GAM run on NiSi (Pmmn), antimony at the silicon position (Sb_Si), 1/16 substitution (remark: doubtful: it relaxed to a cell whose proportions differ from the given one's by over 8%) finished: density of electronic states g(E) within roughly 0.4 eV on either side of the Fermi level = 0.325 states/eV per atom
PBEsol run on Sc₈C₃Se₃O (R3̄m), neutral scandium interstitial (Scᵢ), supercell of 30 atoms finished: density of electronic states g(E) within roughly 0.4 eV on either side of the Fermi level = 0.431 states/eV per atom
SCAN+rVV10 run on Sc₄Ge₂Sb (I4̄2d) finished: density of electronic states g(E) within roughly 0.4 eV on either side of the Fermi level = 0.720 states/eV per atom
HSE12s run on Ta₂W₂VC₅ (I4/mmm) finished: density of electronic states g(E) within roughly 0.4 eV on either side of the Fermi level = 0.383 states/eV per atom